[HISS] O vacancy with added N near the amorphous Al2O3/amorphous InGaZn4O7 interface, 1.9 angstroms inside the Al2O3 (amorphous) from interface 1 (remark: one site in one model; a metastable level in HSE06; includes a wider rearrangement of the stack; its depth differs with its charge; the same calculation in HSE06 missed its lab check): trap energy E_T − E_V for the +3/+2 transition, with respect to the a-InGaZn4O7 valence band = 2.78 eV, trap energy E_T − E_V for the +2/+1 transition, with respect to the a-InGaZn4O7 valence band = 2.15 eV
[HISS] near-interface oxygen vacancy in a-HfO2/a-InGaZn4O7, 1.0 Å from interface 1 in a-HfO2, coordinated by 2 Hf and 1 Zn (remark: one site in one model; a metastable level in HSE06; a charge may be bound only by the small cell; the same calculation in HSE06 missed its lab check): trap energy E_T − E_V for the +1/0 transition, with respect to the a-InGaZn4O7 valence band = 3.25 eV